First-principles data

Compound & Space group & Case & Method & Remark & Photon energy at α = 1 × 10⁴ cm⁻¹ [eV] \\
\hline
triclinic PtSc$_6$Cl$_{10}$ & P$\bar{1}$, No. 2 & - & r²SCAN+rVV10 with independent particles and HSE06's gap, where absorption reaches 1 per μm & by direct transitions alone, 0.16 eV above the indirect gap & 1.36 \\
orthorhombic CuSnSbSe$_3$ & Pmn2$_1$, No. 31 & - & an independent-particle absorption spectrum (r²SCAN, shifted to HSE06's gap) & 0.50 eV above the gap & 1.41 \\
Na3TaO4 & C2/m & gap: HSE06, wavelength: 589, thickness: 500 & r²SCAN with independent particles and HSE06's gap, where absorption reaches 1 per μm & by direct transitions alone, 0.08 eV above the indirect gap & 5.62 \\
hexagonal Rb$_2$LiSb & P6$_3$/mmc, No. 194 & - & r²SCAN with independent particles and r²SCAN's gap, where absorption reaches 1 per μm & - & 1.08 \\
tetragonal Cs$_2$Sn$_2$O$_3$ & I4/mmm, No. 139 & gap: G0W0, wavelength: 589, thickness: 500 & r²SCAN+rVV10 with independent particles and G0W0's gap, where absorption reaches 1 per μm & - & 3.34 \\
rhombohedral Ge$_3$As$_2$Te$_6$ & R$\bar{3}$m, No. 166 & - & r²SCAN with independent particles and optB86b-vdW's gap, where absorption reaches 1 per μm & by direct transitions alone, 0.17 eV above the indirect gap & 0.40 \\
chalcopyrite Ga2AsP & I-42d & - & r²SCAN with independent particles and r²SCAN's gap, where absorption reaches 1 per μm & - & 1.72 \\
orthorhombic YCuS$_2$ & Pnma, No. 62 & - & r²SCAN with independent particles and HSE06's gap, where absorption reaches 1 per μm & by direct transitions alone, 0.28 eV above the indirect gap & 2.95 \\
delafossite CuGaO2 & R-3m & - & r²SCAN with independent particles and HSE06's gap, where absorption reaches 1 per μm & by direct transitions alone, 2.00 eV above the indirect gap & 4.45 \\
monoclinic NbOBrCl & C2, No. 5 & gap: HSE06, wavelength: 496, thickness: 500 & r²SCAN with independent particles and HSE06's gap, where absorption reaches 1 per μm & by direct transitions alone, 0.24 eV above the indirect gap & 2.12 \\
monoclinic Cd$_2$WS$_4$Br$_2$ & Cm, No. 8 & - & r²SCAN+rVV10 with independent particles and HSE06's gap, where absorption reaches 1 per μm & - & 2.22 \\
orthorhombic InS & Pnnm & - & r²SCAN+rVV10 with independent particles and r²SCAN+rVV10's gap, where absorption reaches 1 per μm & by direct transitions alone, 0.60 eV above the indirect gap & 2.01 \\
tetragonal Zn$_2$GeS$_4$ & I$\bar{4}$, No. 82 & - & r²SCAN with independent particles and HSE06's gap, where absorption reaches 1 per μm & - & 3.16 \\
pyrite-type CdO$_2$ & - & - & r²SCAN with independent particles and HSE06's gap, where absorption reaches 1 per μm & by direct transitions alone, 0.08 eV above the indirect gap & 3.24 \\
tetragonal SrAl$_2$Se$_4$ & I422, No. 97 & - & r²SCAN with independent particles and G0W0's gap, where absorption reaches 1 per μm & by direct transitions alone, 0.21 eV above the indirect gap & 4.91 \\
tetragonal LiInSnSe$_4$ & I$\bar{4}$, No. 82 & - & r²SCAN+rVV10 with independent particles and r²SCAN+rVV10's gap, where absorption reaches 1 per μm & - & 1.81 \\
Ra2MgCl6 & Fm-3m & gap: HSE06, wavelength: 589, thickness: 500 & r²SCAN+rVV10 with independent particles and HSE06's gap, where absorption reaches 1 per μm & - & 6.41 \\
hexagonal KReP$_2$ & P6$_3$/mmc, No. 194 & - & r²SCAN+rVV10 with independent particles and G0W0's gap, where absorption reaches 1 per μm & by direct transitions alone, 0.12 eV above the indirect gap & 1.38 \\
monoclinic LiAgNb$_2$O$_6$ & Cc, No. 9 & gap: HSE06, wavelength: 1310, thickness: 500 & r²SCAN+rVV10 with independent particles and HSE06's gap, where absorption reaches 1 per μm & by direct transitions alone, 0.18 eV above the indirect gap & 3.30 \\
rhombohedral Ba$_3$Ge$_2$O$_4$Te$_3$ & R3m, No. 160 & - & r²SCAN with independent particles and HSE06's gap, where absorption reaches 1 per μm & by direct transitions alone, 0.14 eV above the indirect gap & 2.24 \\
tetragonal CsGaO$_2$ & I$\bar{4}$2d, No. 122 & gap: HSE06, wavelength: 589, thickness: 500 & r²SCAN with independent particles and HSE06's gap, where absorption reaches 1 per μm & - & 5.10 \\
orthorhombic BSeF & Amm2, No. 38 & - & r²SCAN+rVV10 with independent particles and HSE06's gap, where absorption reaches 1 per μm & by direct transitions alone, 0.46 eV above the indirect gap & 3.39 \\
2H-CuAlO$_2$ & P6$_3$/mmc, No. 194 & - & r²SCAN+rVV10 with independent particles and HSE06's gap, where absorption reaches 1 per μm & by direct transitions alone, 0.40 eV above the indirect gap & 3.92 \\
InGa3Se4 & R3m & - & r²SCAN+rVV10 with independent particles and HSE06's gap, where absorption reaches 1 per μm & - & 1.76 \\